| crystal | space group | theory | remark | mixing enthalpy with respect to F-43m MgZnAl4O8 and F-43m MgZnSc4O8 [meV per atom] |
|---|---|---|---|---|
| MgZnSc2Al2O8 | Imm2 | DFT-PBE | doubtful: it includes the strain energy of another functional's geometry | 46.43 |